* H3BOF4 (P-1), at 3 GPa: LDA calculated band gap E$_{g}$ 8.03 eV
* Ti$_{6}$BP$_{2}$ (No. 189): LDA calculated band gap E$_{g}$ 0.00 eV
* SnZnF$_{6}$ (No. 148): GW (G0W0 from r²SCAN) calculated band gap E$_{g}$ 8.13 eV
* Zn$_{4}$HgSe$_{2}$Te$_{3}$ (No. 160), ε_[11$\bar{2}$0] = +2.4%, uniaxial: HSE06 calculated band gap E$_{g}$ 0.60 eV
* Hg$_{2}$ZnAu$_{6}$Pt$_{3}$ (No. 35), -1% isotropic strain within the (100) plane: r²SCAN+SOC calculated band gap E$_{g}$ 0.00 eV
* thortveitite-type Sc$_{2}$Si$_{2}$O$_{7}$: DD-r²SCANH calculated band gap E$_{g}$ 8.09 eV
* IrCr$_{2}$ (No. 63), [100]–[010] shear strain: +3.38%: HSE06 calculated band gap E$_{g}$ 0.00 eV
* Cs2SrCl4 (I4/mmm): HSE06 calculated band gap E$_{g}$ 6.11 eV
* SrC$_{2}$ (No. 15), cell parameters taken from BaC$_{2}$: HISS calculated band gap E$_{g}$ 4.47 eV
* Zn$_{3}$Au$_{2}$Y (No. 191): BLYP calculated band gap E$_{g}$ 0.00 eV
* Ra$_{2}$AsI (No. 166), ε_[11$\bar{2}$0] = -2%, uniaxial: r²SCAN+D3(BJ) calculated band gap E$_{g}$ 1.44 eV
* Sn$_{3}$GeO$_{8}$ (No. 115): HSE06 calculated band gap E$_{g}$ 2.83 eV